Task: estimate the PBEsol on HSE06 geometries result for an aluminum monovacancy neighboring oxygen-site nitrogen in theta-Al<sub>2</sub>O<sub>3</sub> (charge +1, spin 1/2, on the Al site with 4 O at a mean 1.77 Å and the O site with 3 Al at a mean 1.83 Å, about C1 symmetry, nucleus: O with 4 Al at 1.87 to 2.00 Å, 2.34 Å from the atom with the most spin).
Answer: ¹⁷O isotropic hyperfine coupling constant -11.8 MHz, ¹⁷O dipolar hyperfine coupling T (A∥ = a<sub>iso</sub> + 2T) -5.68 MHz, nuclear quadrupole coupling constant of ¹⁷O 2.16 MHz and Voronoi spin population of the atom 0.032 electrons

Task: estimate the DD-PBE0 on HSE06 geometries result for hafnium-site titanium neighboring hafnium-site silicon in polar orthorhombic HfO<sub>2</sub> (Pca2<sub>1</sub>) (charge +1, spin 1/2, about C1 symmetry, nucleus: O with 1 Si at 1.83 Å and 2 Hf at 2.47 to 2.58 Å, with the most spin) (remark: a lower, rearranged state exists; the electron may be partly the host's own).
Answer: ¹⁷O isotropic hyperfine coupling constant -47.6 MHz, ¹⁷O dipolar hyperfine coupling T (A∥ = a<sub>iso</sub> + 2T) -113 MHz, nuclear quadrupole coupling constant of ¹⁷O -11.2 MHz and Voronoi spin population of the atom 0.729 electrons